Al3Sc (space group Pm-3m), anti-site disordering, long-range order parameter S = 0.74, with 1 fully ordered and 0 fully disordered by r2SCAN on PBEsol geometries → rough share of the projected density of states at the Fermi level (on Sc) 73 %, rough share of the projected density of states at the Fermi level (on Al) 27 %
gas-phase reaction GeMe3(Me-amd) → GeMe2(Me-amd) + Me, Me-amd: N,N'-dimethylacetamidinato by a collision-limit estimate on r2SCAN-D4//PBE0-D3(BJ) (remark: not checked against measurements) → log10 of an upper bound on the high-pressure rate constant in s⁻¹ (200 °C) -14.6, log10 of an upper bound on the high-pressure rate constant in s⁻¹ (300 °C) -8.7, log10 of an upper bound on the high-pressure rate constant in s⁻¹ (400 °C) -4.6
aqueous-phase [Cr(NH3)2(OH)(H2O)3]2+, octahedrally coordinated, quartet spin state by B3LYP-D4/C-PCM with no outer waters → highest harmonic wavenumber 3805 cm-1
SrNb4O6 (space group P4/mmm), relaxed using the r2SCAN functional by DFT-r2SCAN → product ρλ of resistivity and mean free path (constant mean free path, along a) 17.7 ×10⁻¹⁶ Ω m², product ρλ of resistivity and mean free path (constant mean free path, along c) 475 ×10⁻¹⁶ Ω m², product ρλ of resistivity and mean free path (constant mean free path, from the conductivity's mean over directions) 26.1 ×10⁻¹⁶ Ω m²
Si(111) with a monolayer of H (one on each outermost Si atom), etch step (*Si)GeH2(OH) + H2O(g) → *SiH + GeH2(OH)2(g) (H2O breaking the last Ge-Si back bond), cell area 1.15 nm² by HSE06-D3(BJ)//r2SCAN+rVV10 with a ωB97M-V cluster correction (remark: r2SCAN+rVV10 missed its lab check on barriers; the reference surface relaxed to a lower form) → activation barrier (from the adsorbed state) 1.87 eV, transition-state energy (relative to the separated reactants) 1.53 eV, reverse barrier (from the adsorbed products) 1.60 eV
pristine TiN(100), reaction MoO2Cl2 → MoO2Cl* + Cl* at a full inhibitor layer of ethanethiol (bound by EtSH → C2H5S* + ½ H2; 5.0 per nm²), surface cell area 1.78 nm² by rev-vdW-DF2//r2SCAN+rVV10 (remark: not checked against measurements; from a constrained structure, not a true saddle) → transition-state energy (relative to the separated reactants) -1.35 eV, shift of the transition-state energy by the inhibitor (inhibited less uninhibited surface, each at its best site) 1.90 eV
Si + Hg system (two neutral atoms in free space), collision treated classically, repulsive wall only, lowest state found, as a function of relative translational energy by scalar-relativistic CCSD(T) (remark: not checked against measurements) → momentum-transfer cross section (at 100 eV) 4.13 Å², momentum-transfer cross section (at 300 eV) 2.58 Å², momentum-transfer cross section (at 1000 eV) 1.35 Å²
α-quartz SiO2, Ga–H defect pair (Ga(Si)–H(i)), charge -1, spin 1/2, about C1 symmetry, nucleus: O with 2 Si at 1.61 to 1.62 Å, 3.27 Å from the atom with the most spin by DFT-HSE06 (remark: this charge is never the stable one) → isotropic ¹⁷O hyperfine coupling a -15.0 MHz, axial ¹⁷O hyperfine coupling b (A∥ = a + 2b) -1.58 MHz, quadrupole coupling eQVzz/h of ¹⁷O -5.37 MHz, field-gradient asymmetry η 0.20, net spin on the atom (in its Voronoi cell) 0.024 electrons, net s spin on the atom (in its PAW sphere) 0.002 electrons